First-principles data

At the r2SCAN meta-GGA level, PtLa4Se3 (space group Cmmm) (uniaxial strain ε = +1% along [010]) shows a maximum first-shell Se–neighbour separation r_max of 3.155 Å and a ⟨ε_⊥⟩ of -0.179 %.
According to revTPSS, Sc3As2Te (space group P6_3/mmc) has a density of electronic states g(E) within roughly 0.4 eV on either side of the Fermi level of 0.303 states/eV per atom.